Calculated properties

HSE06 gives a carbon–tungsten defect pair (C_O–W_Hf) in ordered Hf0.5Zr0.5O2 in Pc (polar orthorhombic phase, Hf and Zr in alternate (001) planes, charge -1, spin 1/2, on the O site with 1 Hf and 2 Zr at a mean 2.11 Å, about C1 symmetry, nucleus: W with 1 C at 1.79 Å and 5 O at 2.02 to 2.35 Å, part of the defect and with the most spin) (remark: transition-metal guests' couplings missed their lab check; much of the isotropic part may be the PAW potential's error; the PAW potential made test molecules' isotropic parts too large; the orbital term is left out, and may be large; the isotropic part lacks core polarization; in a test radical the isotropic part was over 25% off the all-electron value) a tungsten-183 principal hyperfine parameter of least magnitude of -146 MHz, a tungsten-183 principal hyperfine parameter (middle by magnitude) of -157 MHz and a ¹⁸³W principal hyperfine coupling constant of largest magnitude of -238 MHz.